When orthorhombic Mn2Fr2BrCl5 (Amm2, no. 38) (+0.8% uniaxial strain along [100]) is calculated with HSE06 hybrid DFT (remark: not the ground state), the calculated band gap is 4.30 eV.
We ran DFT (PBEsol) on tetragonal Cs2AsCl5 (I4mm, no. 107) and found that its lowest Γ-point phonon frequency excluding acoustic modes (imaginary reported as negative) is 35.48 1/cm, its average ε∞ is 2.996, its direction-averaged n(0) is 1.731 and its birefringence (ne − no) is -0.138.
We ran DFT-LDA on orthorhombic MoTiGe2Si2 (Amm2, no. 38) (+1% uniaxial strain along [001]) and found that its cell volume per atom is 14.2 A^3/atom.
We ran DFT-LDA on monoclinic AuAgBaSiSe4 (C2, no. 5) and found that its cell volume per atom is 24.8 A^3/atom.
We ran r2SCAN meta-GGA on rhombohedral GaMg3Ca2 (R-3m, no. 166) and found that its unit cell dimension a is 6.018 Å, its length of lattice vector c is 14.76 Å, its mass density is 2.397 g/cc, its average nearest-neighbor distance is 3.174 Å and its average bond length from Ca to its 16 closest atoms is 3.570 Å.
We ran DFT-LDA on monoclinic Hf2Mg (C2/m, no. 12) and found that its D(E) averaged from about 0.4 eV below to about 0.4 eV above EF is 0.690 states/eV per atom.
We ran DFT-LDA on monoclinic CoTe5 (P2/m, no. 10) (at 3 GPa) and found that its D(E) averaged from about 0.2 eV below to about 0.2 eV above EF is 0.602 states/eV per atom.
We ran DFT (PBEsol) on orthorhombic Pt2ScLa (Amm2, no. 38) (on the lattice of LaYPt2) and found that its D(E) averaged from about 0.2 eV below to about 0.2 eV above EF is 0.739 states/eV per atom and its mean Fermi velocity ⟨vF⟩ is 3.819 10⁵ m/s.
We ran MACE-MPA-0 (machine-learned potential) on SrAg2GeP (I4mm) and found that its isotropic shear modulus μ (Hill approximation) is 29.49 GPa, its VRH Young's modulus is 75.99 GPa, its elastic modulus C11 is 105.6 GPa, its elastic modulus C12 is 24.72 GPa, its elastic modulus C13 is 46.16 GPa and its elastic modulus C33 is 93.66 GPa.
When trigonal Al5InSb6 (P3m1, no. 156) is calculated with DFT (PBEsol), the cell volume per atom is 30.0 A^3/atom.
We ran DFT (PBEsol) on trigonal VTaC (P31m, no. 157) and found that its elastic modulus C33 is 461.1 GPa, its elastic modulus C44 is 146.0 GPa, its Poisson's ratio (Hill) is 0.278, its longitudinal sound velocity vl (polycrystalline) is 6.423 km/s, its shear sound speed (polycrystalline) is 3.561 km/s and its Debye temperature ΘD from the average sound velocity is 513.7 K.
We ran r2SCAN meta-GGA on monoclinic LaAg5Ba2Se5S (Cm, no. 8) (-1% biaxial strain in the (010) plane) and found that its ε(0) is 14.4.
We ran DFT (PBEsol) on tetragonal CoMo (P4/mmm, no. 123) (+2% biaxial strain in the (001) plane, other dimensions held) and found that its lowest Γ-point phonon frequency excluding acoustic modes (imaginary reported as negative) is 166.3 1/cm.
When tetragonal AlGa2NP2 (I-4m2, no. 119) (-3.6% biaxial strain in the (001) plane) is calculated with HSE06 hybrid DFT, the calculated band gap is 1.17 eV.
When orthorhombic Ga4Sr (Fmmm, no. 69) is calculated with HSE06 hybrid DFT, the calculated band gap is 0.00 eV.
We ran DFT-LDA on tetragonal CaCo2SiPb (I4mm, no. 107) and found that its calculated band gap is 0.00 eV.